{"formula": "AuAgHg2", "sg": "Pmm2", "case": "(001) in-plane biaxial strain of -2.25%, no out-of-plane cell relaxation", "xc": "PET-OMAD-S (machine-learned potential)", "E_strain [meV per atom]": 13.60, "direction-averaged in-plane stress σ_ip (positive for tension) [GPa]": -5.594}
{"formula": "PtPdZn2", "sg": "Pmmm", "case": "+2% biaxial strain in the (001) plane", "xc": "r2SCAN meta-GGA", "remark": "doubtful: it includes the strain energy of another functional's geometry", "E_strain [meV per atom]": 5.284}
{"formula": "Ba2YTaO6", "sg": "Fm-3m", "case": "+2% [110] uniaxial strain", "xc": "DFT (PBE)", "E_strain [meV per atom]": 3.318, "σ (uniaxial, tension positive) [GPa]": 3.599}
{"formula": "ordered Ta0.5Nb0.5P", "sg": "Imm2", "case": "-1% (010) biaxial strain", "xc": "PET-MAD-S 1.6 (machine-learned potential)", "E_strain [meV per atom]": 3.201, "direction-averaged in-plane stress σ_ip (positive for tension) [GPa]": -3.166}
{"formula": "Pd3Sn", "sg": "Pmmn", "case": "+0.8% (100) biaxial strain", "xc": "PET-OMat-S (machine-learned potential)", "E_strain [meV per atom]": 1.429, "direction-averaged in-plane stress σ_ip (positive for tension) [GPa]": 1.691}
{"formula": "Ta3NbV2N6", "sg": "P321", "case": "-1.6% (0001) biaxial strain", "xc": "DFT (PBE)", "E_strain [meV per atom]": 11.52, "direction-averaged in-plane stress σ_ip (positive for tension) [GPa]": -10.90}
{"formula": "ordered W0.5Mo0.5S2", "case": "ultrathin sheet, in-plane uniaxial ε = +3%, ⊥ shortest lattice translation", "xc": "SevenNet-0 (machine-learned potential)", "E_strain [meV per atom]": 6.692, "uniaxial stress as force per unit width (positive for tension) [N/m]": 2.455}
{"formula": "MgAgP", "sg": "Pnma", "case": "+1.5% (001) biaxial strain", "xc": "CHGNet 0.3.0+D3(BJ) (machine-learned potential)", "E_strain [meV per atom]": 0.328, "direction-averaged in-plane stress σ_ip (positive for tension) [GPa]": 0.857}